{"formula": "NiAl", "sg": "Pm-3m", "case": "in compression along [100], other stresses relaxed", "xc": "GGA-PBEsol", "remark": "past the first instability in r2SCAN", "compressive load per unit instantaneous area at 10% axial shortening [GPa]": 19.6}
{"formula": "PtAl2", "sg": "Fm-3m", "case": "fluorite-type structure, in compression along [110], other stresses relaxed", "xc": "RPBE", "remark": "past the first instability in r2SCAN", "compressive load per unit instantaneous area at 6% axial shortening [GPa]": 3.39, "compressive load per unit instantaneous area at 6.7% axial shortening [GPa]": 3.44, "compressive load per unit instantaneous area at 7% axial shortening [GPa]": 3.44, "compressive load per unit instantaneous area at 7.5% axial shortening [GPa]": 3.36, "compressive load per unit instantaneous area at 8% axial shortening [GPa]": 3.23}
{"formula": "InAs", "sg": "F-43m", "case": "in compression along [111], other stresses relaxed", "xc": "GGA-PBEsol", "remark": "past the first instability in r2SCAN", "compressive load per unit instantaneous area at 20% axial shortening [GPa]": 11.7, "compressive load per unit instantaneous area at 21% axial shortening [GPa]": 11.6, "compressive load per unit instantaneous area at 22% axial shortening [GPa]": 11.0}
{"formula": "NbN", "sg": "Fm-3m", "case": "in compression along [100], other stresses relaxed", "xc": "GGA-PBEsol", "remark": "in r2SCAN the structure is unstable, or nearly so, even before it's strained", "compressive load per unit instantaneous area at 12% axial shortening [GPa]": 155.5, "compressive load per unit instantaneous area at 14% axial shortening [GPa]": 198.2, "compressive load per unit instantaneous area at 16% axial shortening [GPa]": 251.7, "compressive load per unit instantaneous area at 18% axial shortening [GPa]": 307.7, "compressive load per unit instantaneous area at 20% axial shortening [GPa]": 364.6, "compressive load per unit instantaneous area at 22% axial shortening [GPa]": 422.9}
{"formula": "SiC", "sg": "F-43m", "case": "in compression along [110], other stresses relaxed", "xc": "r²SCAN", "remark": "past the first instability in r2SCAN", "compressive load per unit instantaneous area at 24% axial shortening [GPa]": 121.8}